Computed values

crystal  symmetry  system  method  remark  result
4H-SiC  -  (F_C + V_C) complex, kk configuration on C sites, total magnetic moment 1 μ_B for q = 0 and 0 μ_B for q = -1  DD-r2SCAN  other motions may carry the capture; the carrier changes its orbital on the way; one vibration describes it poorly; such barriers missed their lab check, and real ones can be far lower  activation barrier for capture of an electron at charge 0, Marcus model 0.07 eV
diamond cubic Si  Fd-3m, no. 227  (Pt_Si + Te_Si) complex, net spin moment: 1 μB for charge +1, 0 μB for charge 0  DD-r2SCAN  the spin is unsure; such barriers missed their lab check, and real ones can be far lower  activation barrier for capture of an electron at charge +1, Marcus model 0.20 eV; Marcus barrier for hole capture in charge state 0 0.32 eV